Simulation summary

At the DFT-PBEsol level, the band of the antisymmetric stretch of H bonded to two Si (one mode per cell) at the reacting site after the step SiH3* → SiH* + H2(g) (at two bonded surface atoms (Si-SiH3 and Si-H)) on otherwise hydrogen-covered silicon (110) face (1.3 nm² supercell) (remark: not checked against measurements; the product may have lower forms) shows an IR intensity per cell from the dynamic dipole normal to the surface of 45 km/mol.

At the rev-vdW-DF2 level, the band of the rock of CH3 bonded to Si (the 2nd highest in wavenumber of 3 such; one mode per cell) at the reacting site before the step O-H* + O-SiMe2(NMe2)* → (O)2SiMe2* + HNMe2 (earlier: SiMe2(NMe2)2 binds at O-H and loses NMe2 as HNMe2) on amorphous SiO2 with 4.1 OH per nm² (1.5 nm² cell) (remark: not checked against measurements; one small patch, and a learned potential made the glass) shows an IR intensity per cell from the dynamic dipole normal to the surface of 0.0 km/mol.